Simulation summary

We ran DFT-HSE06 on C_Ge at the GeO₂/Ge(001) heterointerface (1.55×10¹⁴ per cm²) (remark: an idealized interface; this method failed its lab check) and found that its solute segregation energy ΔE_seg referenced to a bulk-like site in Ge is -0.78 eV and its dopant-induced potential step at the GeO₂/Ge interface (positive when GeO₂ bands rise relative to Ge) is 0.01 eV.
We ran r2SCAN with HSE06 band edges on Bi₃Co on top of a-HfO₂ (remark: a learned potential made the glass; doubtful) and found that its p-type SBH is 3.485 eV.
We ran HSE06+SOC on the AlAs₀.₁₂₅P₀.₃₁₂₅Sb₀.₅₆₂₅/AlAs₀.₄₃₇₅P₀.₁₂₅Sb₀.₄₃₇₅ heterojunction, strained to InP (001) and found that its electron barrier from AlAs₀.₁₂₅P₀.₃₁₂₅Sb₀.₅₆₂₅ into AlAs₀.₄₃₇₅P₀.₁₂₅Sb₀.₄₃₇₅ is 0.010 eV, its hole barrier from AlAs₀.₁₂₅P₀.₃₁₂₅Sb₀.₅₆₂₅ into AlAs₀.₄₃₇₅P₀.₁₂₅Sb₀.₄₃₇₅ is 0.047 eV, its theoretical bandgap of AlAs₀.₁₂₅P₀.₃₁₂₅Sb₀.₅₆₂₅ is 1.425 eV and its theoretical bandgap of AlAs₀.₄₃₇₅P₀.₁₂₅Sb₀.₄₃₇₅ is 1.482 eV.
We ran DFT-r2SCAN on Pt₃In on top of Si(001) and found that its interface energy is -1.25 J m-2.
When the monoclinic Ta₂O₅(110)/cubic BaO(100) interface is calculated with r2SCAN+rVV10, the interfacial work of separation is 1.61 J m-2, the shortest film–substrate distance is 1.92 Å and the dipole potential step across the interface is 2.54 eV.
We ran DFT-r2SCAN on interfacial Ge_Si in the abrupt model of SiO₂ on Si(110) (0.8×10¹⁴ per cm²) (remark: an idealized interface; this method failed its lab check) and found that its solute segregation energy ΔE_seg referenced to a bulk-like site in Si is -0.05 eV and its dopant-induced potential step at the SiO₂/Si interface (positive when SiO₂ bands rise relative to Si) is -0.02 eV.
When orthorhombic ZnGeN₂(010) covered by cubic Si(100) is calculated with r2SCAN+rVV10 with HSE06 band edges, the hole barrier from Si into ZnGeN₂ is 2.27 eV and the electron barrier from ZnGeN₂ into Si is 0.12 eV.
When TiNi₂Ga on top of c-BN(001) is calculated with DFT-r2SCAN, the interface energy is 4.02 J m-2.
When Nb₃Ga on top of α-Ga₂O₃(112̄0) is calculated with r2SCAN with HSE06 band edges (remark: this method failed its lab check), the n-type SBH is 0.29 eV and the p-type SBH is 4.34 eV.
We ran r2SCAN+rVV10 with HSE06 band edges on a hexagonal Pt₂Si₃(101̄0) contact on cubic AgCl(100) (remark: this method failed a lab check: a barrier's change between two metals on one substrate) and found that its n-type SBH is 1.59 eV and its p-type SBH is 0.77 eV.
When TaRu on top of c-BN(001) is calculated with r2SCAN with HSE06 band edges (remark: this method failed its lab check), the n-type SBH is 3.13 eV and the p-type SBH is 2.65 eV.
We ran DFT-r2SCAN on amorphous SiO₂/predominantly crystalline HfO₂ with an oxide layer of 75% calcium and 25% zirconium (remark: a learned potential made the glass) and found that its shift in threshold voltage is -0.646 V, its thickness gain is 2.155 Å and its per-cation energy referenced to the corresponding crystalline oxide is -0.442 eV.
We ran DFT-r2SCAN on VRh₃ on top of 4H-SiC(0001) and found that its interface energy is 0.48 J m-2.
We ran r2SCAN with hybrid band edges on the a-Si₀.₉Al₀.₁O₁.₉₅/ML WS₂ insulator-semiconductor interface (remark: a learned potential made the glass; this method failed its lab check) and found that its electron barrier height is 2.832 eV and its hole barrier height is 4.398 eV.
When F-43m GaSb(100) on P-3m1 SnS2(0001) is calculated with r2SCAN+rVV10, the interfacial work of separation is 0.29 J m-2, the shortest film–substrate distance is 2.48 Å and the dipole potential step across the interface is -0.66 eV.
When the orthorhombic Y₄C₅(010)/orthorhombic Ca₂SiO₄(100) interface is calculated with r2SCAN+rVV10 (remark: this method failed a lab check: work of separation), the interfacial work of separation is 1.47 J m-2.